At the HSE level, a substitutional nitrogen impurity (N_O) in amorphous InGaZnO4 prepared by melt quenching at 270 K/ps (at an O site originally bonded to Zn at 1.93 Å, In at 2.06 Å, In at 2.13 Å, Fermi level at the conduction band minimum, against ½N2 and ½O2) (remark: a learned potential made the glass; not checked against measurements, and a related check on crystals missed; a single hole may be bound too weakly; one site in one model) shows a defect formation energy, q = 0 of 4.64 eV.
According to r²SCAN, N on O's site in amorphous Ga-Zn oxide (Ga:Zn = 1:2) (at an O site originally bonded to Zn at 1.96 Å, Zn at 1.97 Å, Zn at 1.99 Å, Zn at 2.00 Å, Fermi level at the conduction band minimum, against ½N2 and ½O2) (remark: a learned potential made the glass; not checked against measurements, and a related check on crystals missed; one site in one model) has a defect formation energy, q = -1 of 4.03 eV.